DFT results

| crystal | symmetry | system | theory | result |
|---|---|---|---|---|
| GaVF5 (gallium vanadium fluoride) | No. 15 | (001)-oriented surface, slab: large | the study of adsorption in HSE06+D4 (starting from r2SCAN's structures) | adsorption energy of H by HSE06+D4 0.48 eV |
| BaSrSb (barium strontium antimonide) | No. 139 | (112)-oriented surface | r2SCAN+rVV10 | work function 2.74 eV |
| MgBe2N2 | P-3m1 | - | DFT-HSE06 | least vertical distance from the electrons' band to the next, near its edge, in HSE06, up to 5 eV 2.10 eV |
| MgZn8P2Se6 | No. 44 | - | r2SCAN+rVV10 | density 4.93 g/cm³; energy above competing phases 48 meV/atom; cohesive energy 2.96 eV/atom |
| ZnNi12O6(OH)10F4 | C2/m | - | r2SCAN+U | mean surface energy of the equilibrium shape 0.50 J/m²; share of the equilibrium shape on its main form of face 29 %; flatness of the equilibrium shape 1.14; elongation of the equilibrium shape 2.86; sphericity of the equilibrium shape 0.78; formation energy of a 5 nm particle -1.323 eV per atom |
| CdIn10SnTe12Se6 | No. 1 | interstitial Ag atom | r2SCAN+rVV10 | volume that one added Ag atom takes up 22.0 Å³; change of the cell's net moment with one Ag atom added 0.00 μB |
| Tl2TiO5 | Pnma | - | HSE06+D3 | magnetic moment 0.00 μB/atom |
| SrCu2SiSe4 | I-42m | - | r2SCAN+rVV10 | shear modulus 19 GPa; Young's modulus 51 GPa |